Calculated properties

Calculations on AgScO2 in No. 141 with PBEsol yield a volume of 12.3 Å³ per atom.